First-principles data

CuAl (space group C2/m), N at a vacancy of Cu near Cu on Al's site, substituting one 2d Al atom, β = 125° by RPBE (remark: not checked against measurements; a lower pair with a displaced host atom isn't counted; probably only metastable against splitting into two defects) → ΔE<sub>f</sub> relative to the most stable N site (Cu-rich limit set by E<sub>f</sub> = 0 for a native defect) 0.60 eV, ΔE<sub>f</sub> relative to the most stable N site (Al-rich limit set by E<sub>f</sub> = 0 for a native defect) 1.40 eV, E<sub>f</sub> − E<sub>f</sub>,min for N sites at mid-range chemical potentials 1.00 eV